Calculated properties

1. C$_{4}$H$_{21}$NO$_{6}$ (P2$_{1}$/m), at 2 GPa: HSE06+D3(BJ) computed smallest direct gap 6.607 eV
2. C$_{6}$H$_{4}$BrNO (P2$_{1}$): HSE06+D3 (remark: doubtful: it relaxed to a cell whose proportions differ from the given one's by over 8%) computed smallest direct gap 2.572 eV
3. C4H6S2 (P21/c): DD-RSH-CAM computed smallest direct gap 4.412 eV
4. PdS2O5 (C2/c): HSE06 hybrid DFT computed smallest direct gap 2.381 eV